Computed values

Within GGA-PBEsol, rhombohedral ZnPtSrBa in R3m, rhombohedral (remark: without LO-TO splitting) is found to have a highest phonon wavenumber at q = 0 (without LO–TO splitting) of 182 cm^-1. Within DFT-LDA, orthorhombic CaSrGeS<sub>4</sub> in Fdd2, orthorhombic (remark: doubtful: it includes the strain energy of another functional's geometry) is found to have an energy relative to the composition-weighted average of Ca<sub>2</sub>GeS<sub>4</sub> and Sr<sub>2</sub>GeS<sub>4</sub> in their Fddd forms of -3.006 meV per atom. tetragonal In<sub>5</sub>FeLa in P4/mmm, tetragonal was studied in r²SCAN (remark: not the ground state), where its cell length a equals 4.703 Å and its lattice parameter c equals 7.724 Å. Within GGA-PBEsol, the (11-20) surface of UCuGe in P-6m2 (6.1 Å film) is found to have a specific surface energy of 1.74 J m⁻². A neutral O vacancy (VO) (site 1 of 5) in monoclinic OsBa<sub>2</sub>HO<sub>6</sub> in Cm, monoclinic (cell size N<sub>atoms</sub> = 30) was studied in HSE (remark: not the ground state), where its theoretical electronic gap between occupied and empty levels equals 1.408 eV, its total magnetic moment per cell equals 3 μ_B and its maximum local spin moment equals 0.458 μ_B. A neutral Co-on-Zr antisite defect (CoZr) (13-fold site) in rhombohedral Co<sub>7</sub>Zr<sub>4</sub>Ge<sub>3</sub>Si<sub>3</sub> in R3m, rhombohedral (34-atom supercell, elemental reference states) was studied in r²SCAN, where its formation enthalpy equals 2.59 eV. Within PET-OMat-S (machine-learned potential), orthorhombic Ag<sub>2</sub>GeSTe<sub>2</sub> in Cmc2<sub>1</sub>, orthorhombic is found to have a formation energy per atom of -0.11 eV per atom. tetragonal FeTi<sub>4</sub> in I4/m, tetragonal was studied in MACE-MPA-0 (machine-learned potential), where its lowest zone-center optical phonon frequency (negative if imaginary) equals 82.64 cm^-1. Ge substituting for Ga (8-fold site) in MgCo4Ga3 in R-3m (1 in 12) was studied in MACE-MPA-0 (machine-learned potential), where its substitution energy E<sub>sub</sub> equals 0.09 eV. Within rVV10, H on the O site (HO) (site 2 of 4) in orthorhombic BiIO<sub>4</sub> in Pca2<sub>1</sub>, orthorhombic (1 of 16 replaced) is found to have a substitution energy E<sub>sub</sub> of 3.16 eV. Within GGA-PBEsol, LaCrF6 in Fm-3m is found to have a maximum local spin moment of 2.490 μ_B. Within r2SCAN+D3(BJ), Au substituting for Se (site 1 of 3) in HfSe3 in P21/m (1 in 24) is found to have a cell length a of 5.303 Å, a length of lattice vector b of 3.721 Å, a lattice parameter c of 9.459 Å, a mean distance between the dopant and the closest atom of 2.468 Å and a ΔV<sub>atom</sub>/V<sub>atom</sub> of -1.959 %. Within PET-OMat-S (machine-learned potential), rhombohedral ZnAg<sub>2</sub>La in R-3m, rhombohedral (remark: without LO-TO splitting) is found to have a highest phonon wavenumber at q = 0 (without LO–TO splitting) of 144 cm^-1. the cubic Zn<sub>2</sub>NiRh(1 1 0) surface in Fm-3m, cubic (4.1-Å-thick slab) was studied in DFT-LDA, where its average DOS within approximately ±0.2 eV of the Fermi level equals 1.198 states/eV per atom. Within r²SCAN, a two-dimensional (2D) nanosheet of VPtSe4 is found to have a cell length a of 3.603 Å, a length of lattice vector b of 5.927 Å and a z<sub>max</sub> − z<sub>min</sub> of the atomic positions of 3.300 Å. the tetragonal Al<sub>2</sub>Ni(1 0 0) surface in I4/mmm, tetragonal (10.0-Å-thick slab) was studied in HSE, where its theoretical bandgap equals 0.00 eV.